Calculated properties

* BaSb2 (C2/m): GGA-PBEsol smallest separation between any barium atom and another atom 3.617 Å